DFT results

According to r2SCAN+rVV10, orthorhombic LaSnBi(130) surface in Cmcm has an E_vac − EF of 3.78 eV. According to r2SCAN+rVV10, orthorhombic Sc3SiTe2 in Immm has a magnetization M of 0.00 Bohr magnetons per atom.